compound & system & functional & remark & Al 2p3/2 CLS relative to the substrate component [eV] \\
\hline
bare amorphous Al2O3 & Al atom (in C2H6Al; bonded to 2 C, and to 2 O of the surface) of reacted AlMe3 (split into C2H6Al (on Al and O) and CH3 (on Al)), coverage 0.90 per nm² & PBEsol ΔSCF on r2SCAN+rVV10 geometries & its lab check passed, but had no case like this; one small patch, and a learned potential made the glass; other products may be lower & 0.10 \\
bare NiAl(110) & surface Al atom (bonded to 6 Ni and 2 Al, and to N of the adsorbate; 0.2 Å above the adsorbate-free surface's top heavy atom) beside intact adsorbed pyridine, coverage 1.08 per nm² & RPBE ΔSCF on r2SCAN+rVV10 geometries & its lab check passed, but had no case like this & 0.31 \\